Calculated properties

r2SCAN run on InBiV2O8 (P2/c), 2 + 2 superlattice finished: hole effective mass (harmonic mean over directions) = 0.986 m_0, median of the energy distribution of optical transitions = 6.056 eV
r2SCAN run on ZnSnAsP (P-4), 2 + 2 superlattice finished: hole effective mass (harmonic mean over directions) = 0.131 m_0
SCAN run on ordered Sn0.125Ge0.125Si0.75 (I-4), 1 + 1 superlattice finished: hole effective mass (harmonic mean over directions) = 0.197 m_0
TASK run on Hg2Mg4S2Te3Se (Cm) finished: hole effective mass (harmonic mean over directions) = 0.327 m_0
MS2 run on HfTiGe2O8 (P2/c), 2 + 2 superlattice finished: hole effective mass (harmonic mean over directions) = 3.078 m_0
v2-sregTM run on MgAl2Se2S2 (C2), 1 + 1 superlattice finished: hole effective mass (harmonic mean over directions) = 1.255 m_0
HSE06 run on CuCNSe (P63mc) finished: hole effective mass (harmonic mean over directions) = 0.583 m_0
r2SCAN run on Al2NbVO8 (Pmma), 2 + 2 superlattice finished: hole effective mass (harmonic mean over directions) = 1.595 m_0